First-principles data

compound, space group, functional, shear modulus [GPa], Young's modulus [GPa]
Sr3ZnAl4, Pmmn, r²SCAN, 23, 58
FeSbO4, Cmmm, r²SCAN+U, 103, 265
ReTlO4, I4_1/a, r²SCAN, 8, 22
PrBiSe2, R-3m, r²SCAN+rVV10, 12, 33
Co5Dy2B4, Fmmm, r²SCAN, 108, 274
Zn2BaSi2O7, Cmcm, r²SCAN, 30, 81
WSi, P4/nmm, r²SCAN, 182, 442
Sc5HfN6, C2/m, r²SCAN, 177, 421
LiAlAs2O7, C2, r²SCAN+rVV10, 52, 137
TiNiF6, R-3, r²SCAN, 34, 69
Bi4Sc5Se, I4/mmm, r²SCAN+rVV10, 40, 100
Ga3BN4, Pmn2_1, r²SCAN, 149, 368